Simulation summary

| crystal | space group | case | theory | remark | result |
|---|---|---|---|---|---|
| AgCu$_5$P (silver copper phosphide) | No. 123 | neutral V$_{Cu}$ (12-fold site), 28 atoms/cell | PBEsol | - | density of electronic states g(E) within roughly 0.4 eV on either side of the Fermi level 0.370 states/eV per atom |
| Be3HgTe4 | P-43m | - | PBEsol | - | bulk modulus B$_0$ 55 GPa |
| In$_2$Ga$_4$Te$_5$Se | - | neutral Se$_{Te}$ (site 5 of 5) in a sheet, 36 atoms/cell | HSE06 | - | vertical height h between the lowest and highest atoms 5.447 Å; average outward displacement of the defect's nearest neighbors -0.062 Å; maximum host-atom displacement 0.100 Å |
| ordered GaP$_{0.5}$Sb$_{0.5}$ | No. 1 | neutral H$_{i}$, 32-atom cell, μ$_i$ = μ$_i$(pure element) | PBEsol | - | ΔE$_f$ 1.46 eV |
| TiBr2I | Cmcm | - | rev-vdW-DF2 | - | cell length a 11.44 Å; b lattice parameter 7.018 Å; cell parameter along the c axis 6.033 Å; mass per unit volume 4.590 g cm⁻³; average nearest-neighbor distance 2.620 Å; Br–neighbour distance averaged over the 2 closest atoms 2.568 Å |
| Ti-Mo-Ru compound Ti$_5$MoRu$_4$ | No. 123 | (101) surface plane, 12.0 Å slab | PBEsol | - | density of electronic states g(E) within roughly 0.2 eV on either side of the Fermi level 0.626 states/eV per atom |
| VRe2O8 | P-3m1 | - | r2SCAN+rVV10 | - | mean atomic volume 14.9 Å³/atom |
| Co-Zn compound Co$_3$Zn | No. 187 | Ni$_{Co}$ (next to 12 Co), doped with 8.33% nickel | r²SCAN | - | cell length a 2.518 Å; cell parameter along the c axis 8.232 Å; mean dopant–neighbour distance over the 12 closest atoms 2.481 Å; change in average atomic volume -0.369 % |
| ordered Cd$_{0.25}$Zn$_{0.75}$O | No. 121 | - | SevenNet-l3i5 (machine-learned potential) | - | mean atomic volume 13.4 Å³/atom |
| Nb2BAs | P63/mmc | (11-20) surface, 5.0 Å film | r²SCAN | - | average nearest-neighbor distance 2.301 Å; height difference between the highest and lowest nuclei in the film 3.796 Å; shortest interatomic distance d$_{min}$ 2.162 Å |
| Mn-Pt-Al compound MnPt$_2$Al | No. 123 | (110) surface plane, 4.0 Å slab | LDA | not the ground state | magnetic moment 1.09 μ_B/atom |
| SrInP (strontium indium phosphide) | No. 156 | neutral V$_{Sr}$, 27 atoms/cell | PBEsol | doubtful | net spin magnetisation per cell 0.240 Bohr magnetons; highest spin moment of any atom 0.024 Bohr magnetons |
| LaCoO$_3$ (lanthanum cobalt oxide) | No. 167 | neutral Li$_{i}$, 40 atoms/cell | r²SCAN | - | maximum host-atom displacement 0.485 Å |
| Sc-V-Ru compound ScV$_4$Ru$_5$ | No. 123 | (110) surface plane, 6.4 Å slab | r²SCAN | - | γ$_{surf}$ 2.38 J/m^2 |
| ordered Sn$_{0.3125}$Ge$_{0.375}$Si$_{0.3125}$ | No. 1 | neutral V$_{Ge}$ (site 2 of 6), 32-atom cell, μ$_i$ = μ$_i$(pure element) | HSE06 | doubtful: it includes the strain energy of another functional's geometry | ΔE$_f$ 1.99 eV |
| Au3Ga2Al | Pmmn | (001) surface, 15.7 Å film | r2SCAN+SOC | - | WF 4.22 eV |